Compound  Symmetry  System  Method  Result
SrSnSe3  P63mc, hexagonal  -  MACE-MPA-0 (machine-learned potential)  atomic volume 29.7 Å³ per atom
MnFePtCo5  Pmmm, orthorhombic  -  PBEsol  atomic volume 11.2 Å³ per atom
HfMoSe2Te2  P-6m2, hexagonal  -  rev-vdW-DF2  theoretical density 7.650 g cm⁻³; average distance from each atom to its closest neighbor 2.710 Å; unit-cell edge length a 3.597 Å; unit cell dimension c 13.32 Å; average Hf-site bond length (6 nearest neighbors) 2.679 Å
rock-salt NbC  Fm-3m  -  WC  DOS near E_F (about ±0.2 eV) 0.371 states/eV per atom; mean carrier speed at the Fermi energy 8.033 10⁵ m/s
HfZr2TiO8  P-42m  -0.75% uniaxial strain along [001]  PBE  calculated direct band gap 3.453 eV
delta-MoN  P63mc, hexagonal  (0001) in-plane biaxial strain of +0.75%  PET-OMat-S (machine-learned potential)  E(ε) − E(0) 1.782 meV atom⁻¹; average in-plane normal stress (+ tensile, − compressive) 3.785 GPa
Sr3CdFe2O6  C2/m, monoclinic  -  PW91  net magnetization 0.57 μ_B/atom
Hf2Zr2NbN5  R3m, rhombohedral  (0001) in-plane biaxial strain of -1.5%  SevenNet-0 (machine-learned potential)  E(ε) − E(0) 4.988 meV atom⁻¹; average in-plane normal stress (+ tensile, − compressive) -4.496 GPa